First-principles data

Task: estimate the r²SCAN result for a Te monovacancy (VTe) in zinc telluride (F$\bar{4}$3m) (net spin 1 μB at charge +1 and 0 μB at charge 0) (remark: one charge is never the lowest (negative U); such energies were too low in their lab check).
Answer: classical (Franck-Condon) emission energy for radiative electron capture at charge +1 0.20 eV and vertical optical ionization energy, hole to the valence band, initial charge state +1 1.60 eV

Task: estimate the r²SCAN result for the C–C complex (CSi–CSi) in beta-silicon nitride (P6$_3$/m) (net spin 0 μB at charge 0 and 1 μB at charge -1, in a metastable form at charge 0) (remark: one charge is never the lowest (negative U); the pair isn't bound at some charges; such energies were too low in their lab check).
Answer: classical (Franck-Condon) emission energy for radiative electron capture at charge 0 1.87 eV, vertical photoionization energy for electron emission from charge state -1 3.54 eV, vertical emission energy for radiative hole capture at charge state -1 1.45 eV and vertical optical ionization energy, hole to the valence band, initial charge state 0 3.11 eV

Q: What does r²SCAN give for the Al–vacancy complex (AlZn–VIn) in IGZO (P2/m) (with its cations ordered, on the In site with 6 O neighbours at a mean 2.19 Å, net spin 1 μB at charge -1 and 0 μB at charge -2) (remark: such energies were too low in their lab check)?
A: The classical (Franck-Condon) emission energy for radiative electron capture at charge -1 is 0.77 eV and the vertical optical ionization energy, hole to the valence band, initial charge state -1 is 1.03 eV.

Q: What does HISS give for the vacancy–O complex (V$_\text{Si}$–O$_\text{i}$) in zincblende SiGe (an ordered alloy, net spin 0 μB at charge 0 and 1 μB at charge -1) (remark: the same atoms are lower as another defect; such values missed their lab check)?
A: The classical (Franck-Condon) emission energy for radiative electron capture at charge 0 is 0.55 eV, the vertical photoionization energy for electron emission from charge state -1 is 0.84 eV, the vertical emission energy for radiative hole capture at charge state -1 is 0.51 eV and the vertical optical ionization energy, hole to the valence band, initial charge state 0 is 0.80 eV.

Task: estimate the DD-r²SCAN result for Mn at the Al position (MnAl) in 2H-aluminum nitride (net spin 4 μB at charge 0 and 5 μB at charge -1) (remark: such values missed their lab check).
Answer: classical (Franck-Condon) emission energy for radiative electron capture at charge 0 3.12 eV, vertical photoionization energy for electron emission from charge state -1 4.86 eV, vertical emission energy for radiative hole capture at charge state -1 1.79 eV and vertical optical ionization energy, hole to the valence band, initial charge state 0 3.53 eV

Q: What does r²SCAN give for C at the O position (CO) in monoclinic zirconium dioxide (P2$_1$/c) (on the O site with 4 Zr neighbours at a mean 2.21 Å, net spin 0 μB at charge 0 and 1 μB at charge -1, in a metastable form at charge 0) (remark: one charge is never the lowest (negative U); a lower electronic state was found; the host also self-traps holes; such energies were too low in their lab check)?
A: The vertical emission energy for radiative hole capture at charge state -1 is 0.22 eV.

Q: What does DD-r²SCAN give for a substitutional Cl impurity (ClC) in carbon (Fd$\bar{3}$m) (net spin 2 μB at charge +1 and 3 μB at charge 0) (remark: the spin is unsure; such values missed their lab check)?
A: The classical (Franck-Condon) emission energy for radiative electron capture at charge +1 is 1.99 eV, the vertical photoionization energy for electron emission from charge state 0 is 3.60 eV, the vertical emission energy for radiative hole capture at charge state 0 is 1.99 eV and the vertical optical ionization energy, hole to the valence band, initial charge state +1 is 3.59 eV.

Q: What does DD-r²SCAN give for the F–H complex (F$_\text{O}$–H$_\text{i}$) in HZO (Pc) (on the O site with 1 Hf + 2 Zr neighbours at a mean 2.11 Å, net spin 1 μB at charge +1 and 0 μB at charge 0, in a metastable form at charge +1) (remark: one charge is never the lowest (negative U); such values missed their lab check)?
A: The classical (Franck-Condon) emission energy for radiative electron capture at charge +1 is 2.00 eV and the vertical photoionization energy for electron emission from charge state 0 is 5.68 eV.